Simulation summary

Experiment gives SiC (F-43m) a zone-centre TO phonon of 796.2 cm⁻¹ (3C, zero-pressure intercept of fit to pressure data, Raman scattering). When 3C-SiC in F-43m, No. 216 is calculated with vdW-DF-cx, the frequency of the q = 0 transverse optical mode is 783 cm^-1.

Experimentally, CdO (Fm-3m) has a zone-centre TO phonon of 32.5 meV, or 262 cm⁻¹. When rock salt CdO is calculated with rVV10, the frequency of the q = 0 transverse optical mode is 239 cm^-1.